First-principles data

Al solute at the Σ19(331)[1-10] STGB in fcc Cu (solute in place of Cu, solute density per area 3.59 nm⁻²) was studied in LAK + Landauer transport (remark: the same calculation in r2SCAN missed its lab check on pure metals' clean boundaries; may not be converged), where its ΔRA relative to the clean boundary equals 0.091 fΩ m², its resistance–area product (RA) equals 0.355 fΩ m², its electron reflection coefficient R (mean) equals 29.1 % and its Landauer conductance divided by cross-sectional area equals 0.8188 ×10¹⁵ S/m².

Within r2SCAN + Landauer transport, Cl at the Σ3(111)[1-10] symmetric tilt CTB of fcc Rh (solute in place of Rh, solute density per area 1.33 nm⁻²) (remark: this method missed its lab check on pure metals' clean boundaries; may not be converged) is found to have a ΔRA relative to the clean boundary of 0.0818 fΩ m², a resistance–area product (RA) of 0.155 fΩ m², an electron reflection coefficient R (mean) of 25.6 % and a Landauer conductance divided by cross-sectional area of 1.646 ×10¹⁵ S/m².

Within r2SCAN + Landauer transport, Mn in bcc Mo (at the Σ13 (510)[001] STGB) (solute in place of Mo, solute density per area 1.32 nm⁻²) (remark: this method missed its lab check on pure metals' clean boundaries; the functionals differ widely on the added resistance; what a magnetic solute adds depends strongly on the functional; the functionals differ on the solute's moment; may not be converged) is found to have a ΔRA relative to the clean boundary of 0.041 fΩ m², a resistance–area product (RA) of 0.629 fΩ m², an electron reflection coefficient R (mean) of 43.7 % and a Landauer conductance divided by cross-sectional area of 0.6949 ×10¹⁵ S/m².

Mg at the Σ9 (221)[1-10] symmetric tilt grain boundary in fcc Ir (solute in place of Ir, solute density per area 2.25 nm⁻²) was studied in PBEsol + spin-orbit coupling + Landauer transport (remark: the same calculation in r2SCAN missed its lab check on pure metals' clean boundaries; may not be converged), where its ΔRA relative to the clean boundary equals 0.156 fΩ m², its resistance–area product (RA) equals 0.827 fΩ m², its electron reflection coefficient R (mean) equals 60.8 % and its Landauer conductance divided by cross-sectional area equals 0.7345 ×10¹⁵ S/m².

Ag_Ni substitution at the Σ3 (111)[1-10] STGB in CsCl-type NiAl (7.04 at/nm² of solute) was studied in LAK + Landauer transport (remark: the same calculation in r2SCAN missed its lab check on pure metals' clean boundaries; may not be converged), where its ΔRA relative to the clean boundary equals 0.607 fΩ m², its resistance–area product (RA) equals 1.32 fΩ m², its electron reflection coefficient R (mean) equals 58.8 % and its Landauer conductance divided by cross-sectional area equals 0.4440 ×10¹⁵ S/m².

the Si impurity in the Σ19 (116)[1-10] symmetric tilt boundary of bcc tungsten (solute in place of W, solute density per area 1.62 nm⁻²) was studied in PBEsol + spin-orbit coupling + Landauer transport (remark: the same calculation in r2SCAN missed its lab check on pure metals' clean boundaries; the functionals differ widely on the added resistance; may not be converged), where its ΔRA relative to the clean boundary equals 0.030 fΩ m², its resistance–area product (RA) equals 1.45 fΩ m², its electron reflection coefficient R (mean) equals 54.1 % and its Landauer conductance divided by cross-sectional area equals 0.3734 ×10¹⁵ S/m².

Within r2SCAN + Landauer transport, the MnP-type NiSi (011) twin boundary with Ru in place of Ni (3.01 at/nm² of solute) (remark: this method missed its lab check on pure metals' clean boundaries; may not be converged) is found to have a ΔRA relative to the clean boundary of 0.43 fΩ m², a resistance–area product (RA) of 2.27 fΩ m², an electron reflection coefficient R (mean) of 56.2 % and a Landauer conductance divided by cross-sectional area of 0.2472 ×10¹⁵ S/m².

Within PBEsol + Landauer transport, Ta substituting for Ru at the Σ3 (111)[1-10] symmetric tilt grain boundary in CsCl-type RuAl (6.49 solute atoms per nm²) (remark: the same calculation in r2SCAN missed its lab check on pure metals' clean boundaries; may not be converged) is found to have a ΔRA relative to the clean boundary of 1.74 fΩ m², a resistance–area product (RA) of 3.23 fΩ m², an electron reflection coefficient R (mean) of 81.7 % and a Landauer conductance divided by cross-sectional area of 0.2528 ×10¹⁵ S/m².

Within LDA + Landauer transport, the Mn impurity in the Σ = 7 (0001) twist grain boundary of hcp ruthenium (solute in place of Ru, solute density per area 2.26 nm⁻²) (remark: the same calculation in r2SCAN missed its lab check on pure metals' clean boundaries; the functionals differ widely on the added resistance; what a magnetic solute adds depends strongly on the functional; may not be converged) is found to have a ΔRA relative to the clean boundary of 0.045 fΩ m², a resistance–area product (RA) of 0.667 fΩ m², an electron reflection coefficient R (mean) of 52.9 % and a Landauer conductance divided by cross-sectional area of 0.7927 ×10¹⁵ S/m².

Within LAK + Landauer transport, Ti solute at the Σ19(331)[1-10] STGB in fcc Al (solute in place of Al, solute density per area 1.15 nm⁻²) (remark: the same calculation in r2SCAN missed its lab check on pure metals' clean boundaries; may not be converged) is found to have a ΔRA relative to the clean boundary of 0.098 fΩ m², a resistance–area product (RA) of 0.480 fΩ m², an electron reflection coefficient R (mean) of 39.2 % and a Landauer conductance divided by cross-sectional area of 0.8169 ×10¹⁵ S/m².

Within PBEsol + Landauer transport, Si substituting for Cu at the Σ5 (310)[001] symmetric tilt grain boundary in θ-CuAl2 (1.1 at/nm² of solute) (remark: the same calculation in r2SCAN missed its lab check on pure metals' clean boundaries; may include another fault beside the boundary; the solute hardly binds there; the solute's site lies off the boundary plane; may not be converged) is found to have a ΔRA relative to the clean boundary of 0.070 fΩ m², a resistance–area product (RA) of 0.517 fΩ m², an electron reflection coefficient R (mean) of 33.1 % and a Landauer conductance divided by cross-sectional area of 0.6402 ×10¹⁵ S/m².

Within PBEsol + Landauer transport, Mn in place of Ti at the (101) twin boundary in C54-phase TiSi2 (coverage of 2.49 solute atoms per nm², with c the longest axis and a the shortest) (remark: the same calculation in r2SCAN missed its lab check on pure metals' clean boundaries; what a magnetic solute adds depends strongly on the functional; the functionals differ on the solute's moment; may not be converged) is found to have a ΔRA relative to the clean boundary of 1.23 fΩ m², a resistance–area product (RA) of 2.20 fΩ m², an electron reflection coefficient R (mean) of 58.6 % and a Landauer conductance divided by cross-sectional area of 0.2662 ×10¹⁵ S/m².

Al substituting for Si at the Σ3 (112)[1-10] symmetric tilt grain boundary in fluorite CoSi2 (0.96 solute atoms per nm²) was studied in PBEsol + Landauer transport (remark: the same calculation in r2SCAN missed its lab check on pure metals' clean boundaries; may not be converged), where its ΔRA relative to the clean boundary equals 0.070 fΩ m², its resistance–area product (RA) equals 1.67 fΩ m², its electron reflection coefficient R (mean) equals 57.8 % and its Landauer conductance divided by cross-sectional area equals 0.3450 ×10¹⁵ S/m².